First-principles data

Compound; Symmetry; Case; Functional; Remark; Result
amorphous oxide with a metal composition of In:Ga:Zn = 1:3:2; -; "O atom (bonded to 1 In and 2 Ga; 2.72 Å from the defect) at an O vacancy holding two H (charge 0; as two H on metals; the missing O was bonded to 2 Ga and 2 Zn; nearest metals Zn at 1.9 Å, Ga at 2.0 Å, Ga at 2.1 Å, Zn at 2.4 Å and Zn at 3.4 Å)"; r²SCAN; "not checked against measurements; a learned potential made the glass; with the core hole its sign may differ"; "initial-state O 1s core-level shift (CLS) from the mean O binding energy in the defect-free film 0.13 eV; initial-state contribution to the O 1s binding energy shift, referenced to the same atom with no defect present 0.01 eV"
ordered Ga0.5Al0.5Sb; P-4m2; P_i, alloy with an ordered atomic arrangement; HSE06; "a lower state may be missing; spin-orbit coupling matters here, and is left out; this method missed its lab check"; "ε(1+/1-) − Ev 0.48 eV; Ec − ε(1+/1-) 0.62 eV"